First-principles data

Crystal & Symmetry & Theory & Result \\
\hline
eta-trimanganese dinitride & - & r2SCAN & average linear thermal expansion coefficient at 300 K 10.0 ppm/°C; mean coefficient of linear thermal expansion from 300 to 1000 K 11.4 ppm/°C; coefficient of thermal expansion at 300 K in the full quasiharmonic approximation 10.5 ppm/°C; electronic contribution to the thermal expansion coefficient -0.2 ppm/°C; Gruneisen constant at 300 K 1.23; thermal pressure coefficient γ$_V$ at 300 K 3.9 MPa/K \\
Ba3CrO6 & Cmc21 & HSE06 & electronic contribution to the dielectric constant 3.35; refractive index (RI) 1.83; birefringence magnitude 0.133; reflectivity below the band gap 0.086; high-frequency polarizability α$_∞$ 21.2 Å³ per formula unit \\